Calculated properties

Task: estimate the HSE06 result for ZnLiKO2 (C2/m, No. 12).
Answer: calculated smallest direct gap 3.898 eV

Task: estimate the HSE12 result for the (001) surface of α-TeVO4 (P21/c) (18.1 Å film).
Answer: net moment 0.2 μB per atom

Task: estimate the r2SCAN result for neutral antisite niobium on the aluminum sublattice in AlMn5Nb4 (P4/mmm, No. 123) (calculated in a cell of 40 atoms) (remark: doubtful).
Answer: spin polarisation near the Fermi level 6.62 %, net spin moment of the cell 20.81 μB and largest spin moment on one atom 3.324 μB

Q: What does rVV10 give for a (0001) slab of AgPt8 (P-31m, No. 162) (slab thickness = 13.6 Å)?
A: The work function is 5.9 eV.

Task: estimate the r2SCAN+rVV10 result for chromium substituting for aluminum in 413 MAX phase AlTi4N3 (12.5% Cr substitution) (remark: doubtful: the moment doesn't fit the electron count, so bands are partly filled on this k-mesh).
Answer: net spin moment of the cell 3.582 μB and largest spin moment on one atom 3.538 μB

Task: estimate the PET-MAD-S 1.6 (machine-learned potential) result for CuPt3Sc3Ge2 (P-62m, No. 189).
Answer: shear modulus (Hill average) 57.12 GPa, Young's modulus (Hill average) 150.7 GPa, elastic constant C11 222.2 GPa, elastic constant C12 101.2 GPa, elastic constant C13 100.7 GPa and elastic constant C33 199.1 GPa

Task: estimate the PBEsol result for a (10-10) slab of GaPt2Ti (P6_3/mmc, No. 194) (slab thickness = 7.3 Å).
Answer: surface energy 2.3 J/m²

Q: What does HSE06 give for a (001) slab of Ag8AuPt2 (C2/m, No. 12) (slab thickness = 18.3 Å)?
A: The calculated band gap is 0.0 eV.

Task: estimate the TM result for a (11-20) slab of ordered Ga0.25Al0.75P0.75As0.25 (P3m1, No. 156) (slab thickness = 9.7 Å) (remark: doubtful: it includes the strain energy of another functional's geometry).
Answer: surface energy 0.8 J/m²

Q: What does HSE06 give for a neutral silicon vacancy (next to 4 Mo, 5 Si and 1 W) in MoWTaSi6 (I4mm, No. 107) (36-atom simulation cell, with respect to the elemental phases) (remark: doubtful: it includes the strain energy of another functional's geometry)?
A: The defect formation energy is 3.6 eV.

Q: What does r2SCAN+rVV10 give for the (110) surface of Ni2Ge3O8 (C2/m) (4.9 Å film)?
A: The net moment is 0.3 μB per atom.

Task: estimate the HSE06 result for tellurium substituting for germanium in α-cristobalite germanium dioxide (P4_12_12, No. 92) (1-in-8 replacement).
Answer: calculated widest gap near the Fermi level 4.365 eV and calculated gap between filled and empty levels 4.365 eV
Experimentally, undoped GeO2 (rutile, P42/mnm) has a band gap of 4.6 eV.

Task: estimate the r2SCAN-L result for a (010) slab of PtGeTe (Pca2_1, No. 29) (slab thickness = 12.6 Å) (remark: doubtful: it includes the strain energy of another functional's geometry).
Answer: surface energy 0.5 J/m²

Q: What does HSE06 give for a (110) slab of AgKC2 (P4/mmm, No. 123) (slab thickness = 14.9 Å)?
A: The calculated smallest direct gap is 3.457 eV.

Task: estimate the TASK result for Pb6SSe3Te2 (C2/m, No. 12).
Answer: calculated widest gap near the Fermi level 1.480 eV and calculated gap between filled and empty levels 1.480 eV

Q: What does HSE06 give for Nb6Mo5Pt (Immm)?
A: The calculated band gap is 0.0 eV.

Q: What does r2SCAN give for Al2MgSe2S2 (C2, No. 5)?
A: The bulk modulus is 45 GPa.

Task: estimate the r2SCAN result for V4GaC3 (P63/mmc).
Answer: energy of formation -0.6 eV per atom

Task: estimate the r2SCAN result for La2PtPd2 (Immm).
Answer: density of states within about 0.2 eV of the Fermi level 0.536 states/eV per atom

Q: What does r2SCAN give for Nb9Ta2 (C2/m, No. 12)?
A: The lattice constant a is 13.62 Å, the lattice constant b is 4.671 Å, the lattice constant c is 7.186 Å, the density is 10.03 g/cm³, the mean distance to the nearest neighbour is 2.837 Å and the β of the conventional cell is 119.8 °.

Task: estimate the HSE06 result for gallium substituting for indium in InAg2BSe4 (I-4, No. 82) (1-in-4 replacement).
Answer: lattice constant a 5.924 Å, lattice constant c 10.56 Å, mean distance from the doped site to its 4 nearest neighbours 2.449 Å and change in volume per atom -1.625 %

Task: estimate the LDA result for the (010) surface of CrGa2Sb2 (Ibam) (17.5 Å film) (remark: doubtful: it includes the strain energy of another functional's geometry).
Answer: surface energy 0.6 J/m²

Task: estimate the PBEsol result for a neutral gallium vacancy in GaFe4Ti5 (P4/mmm, No. 123) (calculated in a cell of 40 atoms).
Answer: mean outward shift of the defect site's first shell of neighbours -0.060 Å and largest shift of a host atom 0.099 Å

Task: estimate the r2SCAN+SOC result for neutral antisite zinc on the silver sublattice (site 3 of 5) in GaZn3Ag12 (P4/mmm, No. 123) (32-atom simulation cell, with respect to the elemental phases) (remark: doubtful: it includes the strain energy of another functional's geometry).
Answer: defect formation energy 0.0 eV